Computed values

Calculations on Ca4Ti3O10 in I4/mmm (at 5 GPa) with DFT-HSE06 yield a computed E_g^dir of 3.889 eV.
With N12-SX, we obtain for Pb3SnMgTe5 in R3m (-3% strain along [11-20], no Poisson relaxation) a computed E_g of 0.65 eV.